Simulation summary

Crystal  Case  Method  Remark  Rice-Wang change in the work of separation per solute atom (negative if embrittling) (solute at its most stable site on either fracture surface) [eV]
Y at the Σ17 (530)[001] symmetric tilt grain boundary in bcc Mo  one solute atom per 0.87 nm²  RPBE  only its sign in r2SCAN was checked against measurements  -1.96
Mo replacing Si at the (113) twin boundary in C54-phase TiSi₂  areal solute density 1/0.72 nm⁻², indices referred to a cell with a < b < c  PBEsol  not checked against measurements; the fracture surfaces are metastable; may depend strongly on the coverage  0.90